Computed values

Compound  Symmetry  Functional  Result
MnPbF6  P4/mmm  PBE+D3(BJ)  density ρ 4.157 g/cm³; mean NN distance 2.017 Å; unit-cell parameter a 4.250 Å; c 8.319 Å; average nearest-neighbor distance at the 6-coordinate Mn site 2.029 Å
PbHg5S2Se4  #8  PBEsol  density ρ 7.684 g/cm³; mean NN distance 2.610 Å; unit-cell parameter a 18.85 Å; lattice parameter b 4.297 Å; c 8.576 Å; lattice parameter β (conventional cell) 98.30 °